Task: estimate the PBEsol result for K2Ga2As3 [P21/c] (+0.75% uniaxial strain along [100]).
Answer: calculated band gap Eg 1.12 eV

Task: estimate the PBEsol result for monoclinic Si3CoPt4 [C2/m] (on the lattice of Fe3CoPt4).
Answer: calculated band gap Eg 0.00 eV

Task: estimate the PBEsol result for YbFeIn2 [Cmcm].
Answer: calculated band gap Eg 0.00 eV

Task: estimate the r2SCAN result for tetragonal ZrTi2N3 [I4/mmm] (-0.75% uniaxial strain along [110]).
Answer: calculated band gap Eg 0.00 eV

Q: What does PBEsol give for Mn2Pd4InP [R-3m]?
A: The calculated band gap Eg is 0.00 eV.

Q: What does evGW0@r2SCAN give for tetragonal dialuminum trisulfide (Al2S3) [I41md] (on the lattice of Al2Se3)?
A: The calculated band gap Eg is 5.21 eV.
Measurements on unstrained Al2S3 (P61) find a band gap of 4.1 eV.

Task: estimate the HSE06 result for monoclinic ordered InP0.5As0.5 [Pm] (+1% biaxial strain in the (100) plane).
Answer: calculated band gap Eg 0.77 eV

Q: What does r2SCAN give for hexagonal Mn6BGe2 [P-62m] (+1% uniaxial strain along [11-20])?
A: The calculated band gap Eg is 0.00 eV.

Q: What does TM give for monoclinic Li5SbO4 [C2/m]?
A: The calculated band gap Eg is 0.00 eV.

Q: What does SCAN give for Ba4AgAuO6 [Cmcm] (at 20 GPa)?
A: The calculated band gap Eg is 1.95 eV.

Task: estimate the r2SCAN result for In3Al2P3As2 [R3m].
Answer: calculated band gap Eg 1.15 eV

Q: What does HSE06@PBE give for monoclinic ordered Cd2Sn0.5Si0.5O4 [P2/m]?
A: The calculated band gap Eg is 2.17 eV.

Task: estimate the PBE0 result for CoGa2S4 [I-4] (spins up-up-down).
Answer: calculated band gap Eg 3.53 eV

Q: What does LDA give for trigonal Ag8Li [P-3m1]?
A: The calculated band gap Eg is 0.00 eV.

Task: estimate the r2SCAN+rVV10 result for trigonal IrCo2 [P-3m1] (+2.4% biaxial strain in the (0001) plane).
Answer: calculated band gap Eg 0.00 eV

Q: What does PBEsol give for CaSiOSe2 [P212121]?
A: The calculated band gap Eg is 3.10 eV.

Task: estimate the LDA result for tetragonal ordered In0.6Ga0.4N [I-4m2].
Answer: calculated band gap Eg 0.22 eV

Task: estimate the HSE06 result for hexagonal tin ditelluride (SnTe2) [P63mc] (-3% biaxial strain in the (0001) plane).
Answer: calculated band gap Eg 0.00 eV

Task: estimate the vdW-DF2 result for rhombohedral ordered Rb0.5K0.5ClF6 [R-3] (+2% biaxial strain in the (11-20) plane, other dimensions held).
Answer: calculated band gap Eg 3.37 eV

Q: What does HSE06 give for Pu2Au2In [P4/mbm] (remark: not the ground state)?
A: The calculated band gap Eg is 0.00 eV.

Q: What does HISS give for C6H5BrN2 [P-1]?
A: The calculated band gap Eg is 3.45 eV.

Q: What does HSE06 give for trigonal CaIrAlO6 [P-31c] (on the lattice of BaIrAlO6) (remark: doubtful)?
A: The calculated band gap Eg is 0.15 eV.

Task: estimate the OFR2 result for tetragonal CaScAl6 [P4/mmm] (+1.5% biaxial strain in the (001) plane).
Answer: calculated band gap Eg 0.00 eV

Q: What does SOGGA11 give for Ta4Mo3 [C2/m] (+1% biaxial strain in the (001) plane, other dimensions held)?
A: The calculated band gap Eg is 0.00 eV.

Task: estimate the GW (G₀W₀@HSE06) result for rhombohedral Ba3ZnSe4 [R-3c] (+1.6% uniaxial strain along [0001]).
Answer: calculated band gap Eg 3.08 eV

Q: What does r2SCAN give for monoclinic PdCo2Pt5Ni2 [P2/m] (+2% uniaxial strain along [100])?
A: The calculated band gap Eg is 0.00 eV.

Q: What does OFR2 give for orthorhombic La8IrRuZn6 [Cmmm] (at 3 GPa)?
A: The calculated band gap Eg is 0.00 eV.

Task: estimate the r2SCAN0 result for ZnIn2SnP4 [Fmm2].
Answer: calculated band gap Eg 2.44 eV

Task: estimate the BEEF-vdW result for triclinic C17H15NO4 [P1] (remark: doubtful: the cell isn't fully relaxed).
Answer: calculated band gap Eg 2.37 eV

Q: What does PBEsol+D4 give for triclinic ordered K0.25Rb0.75LiTe [P-1]?
A: The calculated band gap Eg is 2.40 eV.

Task: estimate the LDA result for monoclinic TiNbSn2S8 [P2/m].
Answer: calculated band gap Eg 0.00 eV

Q: What does DD-r2SCANH give for A-type gadolinium sesquioxide (remark: doubtful: the k-points may have missed a band edge, or a crossing of bands)?
A: The calculated band gap Eg is 6.11 eV.
As measured, Gd2O3 (bixbyite, Ia-3) has a band gap of 5.3 eV.